{"formula": "rhombohedral Hf₂V₃Ag", "sg": "R-3m", "xc": "MACE-MPA-0 (machine-learned potential)", "elastic stiffness c44 [GPa]": 52.37, "isotropic Poisson ratio (VRH)": 0.353, "v_L (polycrystal) [km/s]": 4.281, "transverse elastic wave velocity in the polycrystal [km/s]": 2.041, "Debye temperature from elastic wave velocities [K]": 266.2}
{"formula": "rhombohedral Mg₂Cd₅Te₇", "sg": "R3m", "xc": "MACE-MPA-0+D3(BJ) (machine-learned potential)", "elastic stiffness c44 [GPa]": 9.22, "isotropic Poisson ratio (VRH)": 0.371, "v_L (polycrystal) [km/s]": 3.206, "transverse elastic wave velocity in the polycrystal [km/s]": 1.450, "Debye temperature from elastic wave velocities [K]": 149.5}